DFT results

solid Gd(C13H28N3)(C5H5)2 (C13H28N3 has SMILES CC(C)N=C([N-]C(C)C)N(C(C)C)C(C)C), molecular solid, space group: P21/c, formula units per primitive cell: 4, packing: hypothetical, from the Y analog by r2SCAN+rVV10//rev-vdW-DF2 (remark: the same calculation in rev-vdW-DF2 missed its lab check on differences between like compounds) → static sublimation energy (no vibrations) 147.4 kJ/mol, sublimation enthalpy at 298 K (estimated as the static energy minus 2RT) 142.5 kJ/mol
Ir [Fm-3m], randomly distributed Ag_Ir substitutional defects, defect-to-lattice-site ratio 12.0:100 by r2SCAN on PBEsol geometries → density of states at the Fermi level 0.90 states/(eV atom)
ZnInGaO4 [R3m], Ca on In's site by DFT-HSE06 (remark: the host's gap may be too narrow; not checked against measurements) → transition level above valence band (+1/-1) 0.50 eV, transition level below conduction band (+1/-1) 2.56 eV
Ti [P63/mmc], close-packed step edges (alternating A/B) on the (0001) face, vicinal (0 1 -1 11), 13.8 Å terraces, step height 1 ML, no reconstruction, avg. of 2 alternating steps by DFT-PBEsol (remark: such dipoles came out smaller than the few measured ones) → step dipole moment per period (positive if it lowers the work function) 0.395 D
m-HfO2, Os-on-Hf substitution, charge +1, spin 3/2, about C1 symmetry, nucleus: Hf with 7 O at 2.03 to 2.33 Å, 3.37 Å from the atom with the most spin by PBEsol on HSE06 geometries → net spin on the atom (in its Voronoi cell) 0.010 electrons
elementary step Rh(CH2CHCH2)3* + * → Rh(CH2CHCH2)2* + CH2CHCH2* on Rh(100) by harmonic transition-state theory on optB88-vdW//rev-vdW-DF2 (remark: the same calculation in rev-vdW-DF2 missed its lab check on barriers; the path may not begin at the reactant's pose; it probably has a faster way to split; the saddle is mainly another motion than the bond's breaking) → log10 of the backward rate constant in s⁻¹ (300 °C, per site at unit coverages) 6.0, log10 of the reaction probability per collision from the gas (300 °C) 0.0
A-La2O3, C-on-O substitution, charge 0, spin 1, on the O site with 6 La at a mean 2.73 Å, about C2h symmetry, nucleus: La with 6 O at 2.34 to 2.74 Å and 1 C at 2.80 Å, 2.8 Å from the atom with the most spin, mean of 2 alike by PBEsol on HSE06 geometries (remark: the isotropic part lacks core polarization) → isotropic ¹³⁹La hyperfine coupling a 8.78 MHz, axial ¹³⁹La hyperfine coupling b (A∥ = a + 2b) 8.29 MHz
solid Ba(C17H29)2(thf) (C17H29 has SMILES CC(C)(C)c1cc(C(C)(C)C)[c-](C(C)(C)C)c1), molecular solid, P21/c, 4 f.u. per primitive cell by r2SCAN-D4//rev-vdW-DF2 (remark: the same calculation in rev-vdW-DF2 missed its lab check on differences between like compounds) → static sublimation energy (no vibrations) 152.7 kJ/mol, sublimation enthalpy at 298 K (estimated as the static energy minus 2RT) 147.7 kJ/mol, D4 dispersion part of the static sublimation energy 110.6 kJ/mol
RuOF4 + SiCl4 → RuOClF3 + SiCl3F (gas-phase ligand exchange) by transition-state theory with Eckart tunneling on ωB97M-V//ωB97X-D3(BJ) (remark: not checked against measurements) → log10 of the rate constant in cm³ molecule⁻¹ s⁻¹ (100 °C, high-pressure limit) -23.2, log10 of the rate constant in cm³ molecule⁻¹ s⁻¹ (200 °C, high-pressure limit) -21.4, log10 of the rate constant in cm³ molecule⁻¹ s⁻¹ (300 °C, high-pressure limit) -20.2, log10 of the rate constant in cm³ molecule⁻¹ s⁻¹ (400 °C, high-pressure limit) -19.3
α-cristobalite SiO2(101) with 4.9 single silanols per nm², band of the Si-O stretch of O bonded to B and Si (mixed with the B-O stretch of OH bonded to B and Hf; one mode per cell) at the reacting site after the step B-O-H* + HfCl4 → B-O-HfCl3* + HCl (earlier: BCl3 binds at O-H and loses Cl as HCl, then H2O replaces the grafted group's Cl with OH, releasing HCl (twice)), 1.6 nm² cell by DFT-PBEsol (remark: not checked against measurements; the product may have lower forms; rough, from few k-points) → infrared intensity (per cell, summed over both in-plane directions) 60 km/mol
wurtzite GaN [P63mc], As on N's site next to interstitial Be, charge +2, Cs symmetry, local vibrational mode: the 5th highest of 7, in a phonon gap by DFT-r2SCAN → share of the mode's kinetic energy (on an N 1.71 Å from the defect's Be, the higher in share of 2 such) 0.33, share of the mode's kinetic energy (on an N 1.71 Å from the defect's Be, the lower in share of 2 such) 0.31, share of the mode's kinetic energy (on the defect's Be) 0.16, share of the mode's kinetic energy (on a Ga 2.31 Å from the defect's Be) 0.04, share of the mode's kinetic energy (on a Ga 2.32 Å from the defect's Be) 0.04
dissociation of adsorbed AlH3(N(CH3)3) into adsorbed AlH3 and adsorbed N(CH3)3 on Ru(0001) with 11.8 F nm⁻² preadsorbed, slab cell with a surface area of 1.02 nm² by optB88-vdW//rev-vdW-DF2 (remark: the same calculation in rev-vdW-DF2 missed its lab check on clean surfaces' barriers; only an estimate, as no saddle converged; the clean surface's value is doubtful) → energy of the transition state less that on the clean surface, both relative to the gas 1.20 eV
GeO2 in non-crystalline form, reaction Ge-O + HBr → Ge-Br + H-O of one molecule with one Ge-O bond, a single typical 1.74 Å bond between the attacked Ge (bound to 4 O) and the leaving O (bound to 2 Ge, bond angle 127°) by rev-vdW-DF2 on r2SCAN+rVV10 geometries (remark: not checked against measurements; a learned potential made the glass) → energy of the molecule beside the bond before it reacts (relative to the free gas and the empty glass) -0.46 eV
hydroxylated α-Al2O3(0001), with 15.3 bridging OH per nm², O atom (bonded to C and Ti; accepting an H bond from O; one of 4 alike) of intact adsorbed Ti(OEt)4, coverage 0.73 per nm² by r2SCAN on r2SCAN+rVV10 geometries → Bader charge of O (ground state) -1.17 e, Bader charge of O (with the core hole, counting its charge) -0.71 e, adsorbate's gain of Bader electrons with the core hole (which overstates the charge transfer) 0.11, range of the initial-state O 1s shifts over the like atoms (highest less lowest) 0.35 eV
MgZnO2 [Pmc21], Cl on O's site, an ordered alloy, on the 2a site with 2 Mg + 2 Zn neighbours at a mean 1.98 Å by HSE06 + a hydrogenic model with r2SCAN's band mass (remark: the host's gap may be too narrow; this method missed its lab check) → transition level above valence band (+1/0) 3.78 eV, transition level below conduction band (+1/0) 0.08 eV
the aqueous cleavage of the Sn-O bond of SnF3-OSi(OH)3 (a cluster model of a silicate of Sn) by H3PO4, 3 further explicit waters, etchant at 1 mol/L, a path on which the metal first binds the new group by ωB97M-V/C-PCM//B3LYP-D4 (remark: this method missed its lab check; the change with temperature is unreliable; the metal has fewer neighbors than in many solids, so may react far more easily than its film; the metal may hold too few waters; ωB97M-V's barriers on metals are below measured ones; forms with a further bridge, which can be much lower, were left out) → log10 of the Eyring rate per bond in s⁻¹ (80 °C, 1 mol/L of etchant) 4.0, log10 of the Eyring rate per bond in s⁻¹ (160 °C, 1 mol/L of etchant) 5.5
a single Ru adatom on one layer of pseudomorphic Ru on W(110) by DFT-PBEsol (remark: the clean slab's structure differs between functionals; the added element's arrangement is assumed) → distance to the nearest Ru atom (at its lowest site) 2.36 Å, height above the clean surface's outermost atom (at its lowest site) 1.22 Å, Bader charge (at its lowest site) -0.14 e, magnitude of its Hirshfeld spin moment (at its lowest site) 0.00 μB
Al3Ta [I4/mmm], O–vacancy defect pair (O_{i}–V_{Ta}), D0₂₂ phase by PBEsol + defect scattering theory (remark: not checked against measurements; only the initial slope, as a whole at.% may add far less; spin-orbit coupling would change it) → residual resistivity in the dilute limit (averaged over directions) 74.8 μΩ cm per at.%
AlH(CH3)2 on Al-terminated Al3Ti(110) with a preadsorbed CH3CH(CH3)O density of 3.6 × 10¹⁴ cm⁻², slab cell with a surface area of 1.4 nm² by optB88-vdW//rev-vdW-DF2 (remark: the same calculation in rev-vdW-DF2 missed its lab check on clean surfaces; the layer rearranges into a higher form than its reference, and a lower one may exist; an adsorbed state may be short-lived; it binds differently on the clean surface) → change in adsorption energy from the clean surface (positive if weaker) 0.48 eV
perfect crystal of L12 Al3Sc, T = 0 K, pulled ⊥ (111), fixed transverse lattice, no shear, minimal cell (no slip possible), σ > 0 in tension by RPBE → normal stress (at 18% strain) 13.5 GPa, normal stress (at 21% strain) 13.8 GPa, normal stress (at 21.75% strain) 13.8 GPa, normal stress (at 22.5% strain) 13.8 GPa, normal stress (at 24% strain) 13.7 GPa, normal stress (at 27% strain) 13.5 GPa
the reaction Al(acac)I2* → AlI2* + acac* on Al-terminated NiAl(100), acac: acetylacetonate by harmonic transition-state theory on r2SCAN+rVV10//rev-vdW-DF2 (remark: the same calculation in rev-vdW-DF2 missed its lab check on barriers; an adsorbate has partly split; a lower path, on which other bonds change too, may exist; only an estimate, as no saddle converged) → log10 of the backward rate constant in s⁻¹ (300 °C, per site at unit coverages) 6.6
non-crystalline In–Ga–Zn oxide with [In]:[Ga]:[Zn] = 2:1:3, O atom (bonded to 1 In and 2 Ga; 3.84 Å from the defect) at an O vacancy (charge 0; the missing O was bonded to 3 In and 1 Zn; nearest metals In at 2.2 Å, In at 2.3 Å, Zn at 2.4 Å, Zn at 3.2 Å and Zn at 3.2 Å) by DFT-r2SCAN (remark: not checked against measurements; a learned potential made the glass; it may ionize in a larger cell; includes a lasting rearrangement of the glass; with the core hole its sign may differ) → initial-state O 1s binding-energy shift (relative to its element's mean in the defect-free film) 0.25 eV, initial-state O 1s binding-energy shift (relative to the same atom without the defect) 0.15 eV
the aqueous cleavage of the Si-O bond of SiF-O at a corner of the cube Si8O12, whose other corners bear H (a cluster model of SiO2) by HF, 3 further explicit waters, etchant at 1 mol/L, associative path by PBE0-D3(BJ)/SMD//B3LYP-D4 (remark: this method missed its lab check) → Gibbs energy of the product complex relative to the separated reactants (25 °C) 28.6 kJ/mol
bare wurtzite ZnO(10-10), ordered monolayer of the carboxylic acid C9H18O2 (R-COOH → RCOO* + H*, R = octyl, H* on a surface anion), 4.47 molecules per nm², 3 per cell by optB88-vdW on rev-vdW-DF2 geometries (remark: this kind of calculation missed its lab check; such changes were mostly too negative) → change in work function on coating (the step in the vacuum level, with no band bending) -0.67 eV
gaseous Fe(iPr-amd)2⁺, sextet, cation of: bis(N,N'-diisopropylacetamidinato)iron by ωB97X-D3(BJ) → Fe-N distance (center to ligand) 1.966 Å, smallest N-Fe-N angle 68 degrees, largest N-Fe-N angle 134 degrees
pristine silver (111) substrate, surface Ag atom (bonded to 9 Ag, and to Ti of the adsorbate; level with the adsorbate-free surface's top heavy atom; one of 2 alike) beside the adsorbed product of the step TiCl4 → TiCl3* + Cl*, surface coverage 0.87 nm⁻² by r2SCAN on r2SCAN+rVV10 geometries (remark: the product may have lower forms) → Bader charge of Ag (ground state) 0.02 e, Bader charge of Ag (with the core hole, counting its charge) 0.44 e, range of the initial-state Ag 3d5/2 shifts over the like atoms (highest less lowest) 0.08 eV
amorphous indium gallium oxide with an atomic In:Ga ratio of 1:5, O atom (bonded to 3 Ga; 3.63 Å from the defect) at interstitial H (charge -1; as a hydroxyl; nearest metals Ga at 2.3 Å, Ga at 2.5 Å, Ga at 2.6 Å, Ga at 2.7 Å and Ga at 2.7 Å) by DFT-r2SCAN (remark: not checked against measurements; a learned potential made the glass; metals trap two of the electrons, and in HSE06 such forms are almost never as stable as charge +1; includes a lasting rearrangement of the glass; without the cell's charged background, about 0.2 eV higher per unit of positive charge; with the core hole its sign may differ) → initial-state O 1s binding-energy shift (relative to its element's mean in the defect-free film) 0.58 eV, initial-state O 1s binding-energy shift (relative to the same atom without the defect) -0.01 eV
gas-phase oxidative addition Rh(hfac)(CO) + CH3CH2I → Rh(C2H5)(hfac)I(CO), hfac = 1,1,1,5,5,5-hexafluoropentane-2,4-dionate, hfac: hexafluoroacetylacetonate by ωB97X-D3(BJ) → Hirshfeld charge on the Rh in the product 0.40 e
Si0.5Ge0.5(100), with OH on each dimer's Si and H on its Ge, on alternate sides of the row, N atom (in C8H26N4Sn; bonded to 2 C and Sn) of reacted Sn(NMe2)4 (turned into C8H26N4Sn (with H2 from the slab, on Ge)), coverage 0.82 per nm² by HSE06 ΔSCF on r2SCAN+rVV10 geometries (remark: not checked against measurements; one random arrangement of the alloy; other products may be lower) → core-level N 1s binding-energy shift (relative to N bonded to 2 C and Sn in gaseous Sn(NMe2)4) -0.97 eV
an adlayer of Me-amd on Co/Si-terminated CoSi2(110), 1.62 nm² cell, Me-amd: N,N'-dimethylacetamidinate by optB88-vdW//rev-vdW-DF2 (remark: not checked against measurements; a forced packing, past saturation) → mean formation energy per adsorbate (4.3 per nm², against CH4(g), NH3(g) and H2(g)) 3.79 eV, mean formation energy per adsorbate (4.9 per nm², against CH4(g), NH3(g) and H2(g)) 4.41 eV
4H-SiC [P63mc], Rh-on-C substitution, polytype 4H, site C(k), defect charge -1, Rh off-site after relaxation, defect density 1e20 cm^-3, scattering by free carriers excluded, direction-averaged by PBEsol (partly with r2SCAN force constants) + T-matrix and Boltzmann transport (remark: the same calculation in r2SCAN missed its lab check on dopants that give free carriers; from a small supercell, whose images affect the defect strongly) → lattice thermal conductivity at 300 K (with only the defect's mass change) 159 W/(m K)
wurtzite AlN, Hf–vacancy defect pair (Hf_{Al}–V_{Al}), charge -1, spin 1/2, about C1 symmetry, nucleus: Al with 4 N at 1.87 to 1.90 Å, 1.87 Å from the atom with the most spin by PBEsol on HSE06 geometries → net spin on the atom (in its Voronoi cell) 0.001 electrons